First-principles data

With r2SCAN+rVV10, we obtain for the etch reaction NiCl2(s) + HCOOH(g) → NiCl(HCOO)(g) + HCl(g) of NiCl2 bulk phase (R-3m) an energy of the overall reaction per atom removed of 2.84 eV.
Calculations on the gas-phase dissociative ionization e⁻ + Mo(CO)5(OH2) → Mo(CO)4(OH2)⁺ + CO + 2 e⁻ with B2GP-PLYP-D3(BJ)//ωB97X-D3(BJ) (remark: not checked against measurements) yield a thermochemical onset at 0 K of 9.17 eV.
Calculations on an O atom (bonded to 2 In and 1 Ga at 1.91 to 2.06 Å) in low-density amorphous InGaZnO4 (5.53 g/cm³) (no defects, quench #2) with r2SCAN with semicore states (remark: such values missed their lab check; a learned potential made the glass) yield a ¹⁷O C_Q of 5.41 MHz.
Calculations on a lead-for-magnesium substitution in MgO (uncharged defects, concentration 1×10^20 cm^-3) with PBEsol (partly with r2SCAN force constants) + T-matrix and Boltzmann transport (remark: the same calculation in r2SCAN missed its lab check) yield a k_L (T = 300 K, boundary scattering length 20 nm) of 15.7 W m⁻¹ K⁻¹, a k_L (T = 300 K, boundary scattering length 100 nm) of 23.0 W m⁻¹ K⁻¹ and a k_L (T = 300 K, boundary scattering length 1000 nm) of 28.3 W m⁻¹ K⁻¹.
Calculations on rutile TiO2 with 2 Al_Ti and 1 V_O per 8-f.u. cell (lowest-energy arrangement considered, -2% biaxial epitaxial strain, (101) film, SG P1, axes as in ideal rutile) with GGA-PBEsol (remark: not checked against measurements; undoped rutile TiO2 comes out much too soft; includes local shifts around the defects) yield an average polar displacement of Ti along a of 0.032 Å, a mean polar displacement Δ_Ti along b of 0.034 Å, a mean Ti polar displacement along the c axis of 0.046 Å and a formal-charge ionic polarization of 11.6 μC/cm².
Calculations on orthorhombic AlPdY (Pnma) (r²SCAN meta-GGA geometry, axes labelled c, a, b from longest to shortest) with LAK + Boltzmann transport with a constant mean free path (remark: the same calculation in r2SCAN missed its lab check; a component's sign depends on the scattering that is assumed) yield a low-field Hall coefficient R_0 for H ∥ a at T = 295 K of -1.95 ×10⁻¹⁰ m³/C, an initial slope dρ_H/dB of the ordinary Hall resistivity for B ∥ b at 295 K (negative if electron-like) of -6.96 ×10⁻¹⁰ m³/C, a low-field ordinary Hall coefficient R_H at 295 K for B ∥ c of 3.77 ×10⁻¹⁰ m³/C and a direction-averaged ordinary low-field Hall coefficient R_H at 295 K (negative for electrons) of -1.71 ×10⁻¹⁰ m³/C.
Calculations on an O atom (neighbours Ga at 1.81 Å (which has 3 O), In at 2.11 Å (6 O), In at 2.15 Å (6 O); 3.21 Å from the defect) at an O vacancy (charge +1; the missing O was bonded to 2 In and 1 Ga; nearest metals Ga at 2.0 Å, In at 2.3 Å, In at 2.7 Å, Zn at 3.6 Å and Ga at 3.8 Å) in amorphous In-Ga-Zn-O (In:Ga:Zn = 10:1:1) with r²SCAN (remark: not checked against measurements; a learned potential made the glass; this form is never the stable one in HSE06) yield an A_iso(¹⁷O) of -55.7 MHz, a smallest-magnitude principal component of the oxygen-17 hyperfine interaction of -43.1 MHz, a ¹⁷O hyperfine principal value (intermediate in magnitude) of -43.3 MHz and a ¹⁷O hyperfine principal value (largest in magnitude) of -80.6 MHz.
Calculations on antisite disorder in TiSi2 (Cmcm) (long-range order parameter 0.91, where 1 is ordered and 0 random) with GGA-PBEsol yield a shortest Ti–Ti distance of 2.61 Å, a closest Ti···Si contact of 2.43 Å and a shortest Si–Si distance of 2.35 Å.